Computed values

TiSSe, sheet, +1.5% uniaxial strain in its plane, at right angles to a shortest lattice vector | WC | electronic DOS in a window of about ±0.2 eV centered on the Fermi energy: 0.250 states/eV per atom
Mn3Pt8Ni12Si6 (space group Fm-3m) | PBE | net magnetization: 0.47 Bohr magnetons per atom